Calculated properties

DFT-r2SCAN run on Sc2Ga4AlInO12 (space group C2), -1% uniaxial strain along [100] finished: cell volume per atom = 11.4 Å³/atom